DFT results

harmonic transition-state theory on RPBE//rev-vdW-DF2 predicts that the elementary step CCHCHO* + * → CCHCO* + H* on Ru(0001) has a 200 °C forward rate constant, log10(k/s⁻¹) of 8.9, a 300 °C forward rate constant, log10(k/s⁻¹) of 9.6, a 400 °C forward rate constant, log10(k/s⁻¹) of 10.1 and a log10 k_b (s⁻¹ per site, unit coverages) at 300 °C of 8.4.

harmonic transition-state theory on r²SCAN+rVV10//rev-vdW-DF2 gives the surface reaction SiI3N(C(CH3)(NCH(CH3)2))(CH(CH3)2)(ads) → SiI2N(C(CH3)(NCH(CH3)2))(CH(CH3)2)(ads) + I(ads) on CoSi2(111) (Si termination) (remark: the same calculation in rev-vdW-DF2 missed its lab check on barriers; a lower, chelated state may have been missed) a 200 °C forward rate constant, log10(k/s⁻¹) of 9.9, a 300 °C forward rate constant, log10(k/s⁻¹) of 10.5 and a 400 °C forward rate constant, log10(k/s⁻¹) of 10.9.

harmonic transition-state theory on optB88-vdW//rev-vdW-DF2 predicts that the reaction AlCl* → Al* + Cl* on W(110) (remark: the same calculation in rev-vdW-DF2 missed its lab check on barriers; DFT didn't follow the whole path) has a 200 °C forward rate constant, log10(k/s⁻¹) of 7.2, a 300 °C forward rate constant, log10(k/s⁻¹) of 8.1, a 400 °C forward rate constant, log10(k/s⁻¹) of 8.7, a log10 k_b (s⁻¹ per site, unit coverages) at 300 °C of 8.2 and a log10 of the probability of reaction per surface impingement from the gas at 300 °C of 0.0.

harmonic transition-state theory on rev-vdW-DF2 predicts that the elementary step CHCHCHO* + O* → CCHCHO* + OH* on Cu(111) (remark: this method missed its lab check on barriers) has a base-10 logarithm of the per-site forward rate constant in s⁻¹ at 200 °C and unit coverages of 4.6, a base-10 logarithm of the per-site forward rate constant in s⁻¹ at 300 °C and unit coverages of 6.1, a base-10 logarithm of the per-site forward rate constant in s⁻¹ at 400 °C and unit coverages of 7.2 and a log10 k_b (s⁻¹ per site, unit coverages) at 300 °C of 4.0.

harmonic transition-state theory on rev-vdW-DF2 predicts that the elementary step CHCHCHC* + * → CCHCHC* + H* on Ni(111) (remark: this method missed its lab check on barriers) has a 200 °C forward rate constant, log10(k/s⁻¹) of 8.8, a 300 °C forward rate constant, log10(k/s⁻¹) of 9.6, a 400 °C forward rate constant, log10(k/s⁻¹) of 10.2 and a log10 k_b (s⁻¹ per site, unit coverages) at 300 °C of 8.3.

harmonic transition-state theory on r²SCAN+rVV10//rev-vdW-DF2 gives Al(N(CH3)2)2Br* decomposition to Al(N(CH3)2)2* + Br* on the Al termination of Al3Ti(110) (remark: the same calculation in rev-vdW-DF2 missed its lab check on barriers) a 200 °C forward rate constant, log10(k/s⁻¹) of 8.8, a 300 °C forward rate constant, log10(k/s⁻¹) of 9.5, a 400 °C forward rate constant, log10(k/s⁻¹) of 10.0, a log10 k_b (s⁻¹ per site, unit coverages) at 300 °C of 11.0 and a log10 of the probability of reaction per surface impingement from the gas at 300 °C of 0.0.

harmonic transition-state theory on RPBE//rev-vdW-DF2 gives the decomposition of adsorbed SiHN(C(CH3)(NCH3))(CH3) to adsorbed SiN(C(CH3)(NCH3))(CH3) and an adsorbed hydrogen atom on Si-terminated MnP-type RhSi(011) (lattice parameters b < a < c) a 200 °C forward rate constant, log10(k/s⁻¹) of 11.7, a 300 °C forward rate constant, log10(k/s⁻¹) of 12.0, a 400 °C forward rate constant, log10(k/s⁻¹) of 12.2 and a log10 k_b (s⁻¹ per site, unit coverages) at 300 °C of 8.9.

harmonic transition-state theory on r²SCAN+rVV10//rev-vdW-DF2 predicts that the bond-breaking step O3* → O2* + O* on oxygen-precovered rhodium (111), 9.9 O nm⁻² (cell cross-section 1.01 nm^2) (remark: the same calculation in rev-vdW-DF2 missed its lab check on clean surfaces' barriers; the layer rearranges into a higher form than its reference, and a lower one may exist; it may split as it lands; the saddle has no imaginary mode on a rigid slab; the search may have missed a lower arrangement of the layer; the slab's lower magnetic state isn't used) has a 200 °C forward rate constant, log10(k/s⁻¹) of 8.3, a 300 °C forward rate constant, log10(k/s⁻¹) of 9.0 and a 400 °C forward rate constant, log10(k/s⁻¹) of 9.6.

harmonic transition-state theory on rev-vdW-DF2 gives the reaction Ti(N(CH3)2)2* + H* → Ti(N(CH3)2)* + HN(CH3)2* on N/Ti-terminated TiN(100) (remark: this method missed its lab check on barriers; the saddle is only one stage's, and another may be higher; DFT didn't follow the whole path) a base-10 logarithm of the per-site forward rate constant in s⁻¹ at 200 °C and unit coverages of -5.6, a base-10 logarithm of the per-site forward rate constant in s⁻¹ at 300 °C and unit coverages of -2.3, a base-10 logarithm of the per-site forward rate constant in s⁻¹ at 400 °C and unit coverages of 0.1 and a log10 k_b (s⁻¹ per site, unit coverages) at 300 °C of 8.3.

harmonic transition-state theory on rev-vdW-DF2 predicts that SiCl2F2* → SiClF2* + Cl* on the Si-terminated NbSi2(10-12) surface (remark: this method missed its lab check on barriers) has a 200 °C forward rate constant, log10(k/s⁻¹) of 7.8, a 300 °C forward rate constant, log10(k/s⁻¹) of 8.6, a 400 °C forward rate constant, log10(k/s⁻¹) of 9.1, a log10 k_b (s⁻¹ per site, unit coverages) at 300 °C of -0.3 and a log10 of the probability of reaction per surface impingement from the gas at 300 °C of -5.0.

harmonic transition-state theory on RPBE//rev-vdW-DF2 gives the reaction cyclo[CH2CH2CH2CH2CH2CH2]* → cyclo[CH2CH2CH2CH2CH2CH]* + H* on Al-terminated γ-TiAl(110) (remark: the reactant is unbound in this method, so this means little) a 200 °C forward rate constant, log10(k/s⁻¹) of -4.7, a 300 °C forward rate constant, log10(k/s⁻¹) of -1.7 and a 400 °C forward rate constant, log10(k/s⁻¹) of 0.3.

harmonic transition-state theory on RPBE//rev-vdW-DF2 gives the reaction MoH2(cyclo[CCHCHCHCH])(Cp)* → MoH2(Cp)* + cyclo[CCHCHCHCH]* on Si-terminated tetragonal MoSi2(112) (remark: the barrier may be far too high, as the path may not begin at the reactant's lowest pose; an earlier saddle may be higher; no saddle, and the path may rise further) a 200 °C forward rate constant, log10(k/s⁻¹) of 4.6, a 300 °C forward rate constant, log10(k/s⁻¹) of 6.3, a 400 °C forward rate constant, log10(k/s⁻¹) of 7.4 and a log10 k_b (s⁻¹ per site, unit coverages) at 300 °C of 2.0.

harmonic transition-state theory on RPBE//rev-vdW-DF2 gives the reaction PhEt* → cyclo[C(CHCH3)CHCHCHCHCH]* + H* on Mo(321) (PhEt: ethylbenzene) a 200 °C forward rate constant, log10(k/s⁻¹) of 10.8, a 300 °C forward rate constant, log10(k/s⁻¹) of 11.2, a 400 °C forward rate constant, log10(k/s⁻¹) of 11.5, a log10 k_b (s⁻¹ per site, unit coverages) at 300 °C of 3.3 and a log10 of the probability of reaction per surface impingement from the gas at 300 °C of -0.1.

harmonic transition-state theory on r²SCAN+rVV10//rev-vdW-DF2 gives the surface reaction CoCl* ⟶ Co* + Cl* on the Co/Si-terminated CoSi(100) slab (remark: the same calculation in rev-vdW-DF2 missed its lab check on barriers; the energy of spin polarization is rev-vdW-DF2's; the slab's lower magnetic state isn't used) a 200 °C forward rate constant, log10(k/s⁻¹) of 3.1, a 300 °C forward rate constant, log10(k/s⁻¹) of 4.8, a 400 °C forward rate constant, log10(k/s⁻¹) of 5.9 and a log10 k_b (s⁻¹ per site, unit coverages) at 300 °C of 12.5.

harmonic transition-state theory on rev-vdW-DF2 gives the reaction Mo(N(CH3)2)3(NH)* → Mo(N(CH3)2)3N* + H* on Mo/N-terminated β-Mo2N(001) (remark: this method missed its lab check on barriers) a 200 °C forward rate constant, log10(k/s⁻¹) of 4.8, a 300 °C forward rate constant, log10(k/s⁻¹) of 6.3, a 400 °C forward rate constant, log10(k/s⁻¹) of 7.4 and a log10 k_b (s⁻¹ per site, unit coverages) at 300 °C of 3.1.

harmonic transition-state theory on optB88-vdW//rev-vdW-DF2 predicts that decomposition of surface-bound SiF2I to SiFI* and F* on Ru/Si-terminated CsCl-type RuSi (110) (remark: the same calculation in rev-vdW-DF2 missed its lab check on barriers) has a 200 °C forward rate constant, log10(k/s⁻¹) of 0.8, a 300 °C forward rate constant, log10(k/s⁻¹) of 2.9, a 400 °C forward rate constant, log10(k/s⁻¹) of 4.3 and a log10 k_b (s⁻¹ per site, unit coverages) at 300 °C of 10.8.